DFT results

HfGe₂ [Pmmn, orthorhombic] / r2SCAN / ρ 9.91 g/cm^3 / E_hull (compound itself excluded from the hull) 86 meV atom⁻¹ / atomisation energy per atom 5.10 eV atom⁻¹ / DOS(EF) 0.34 per eV per atom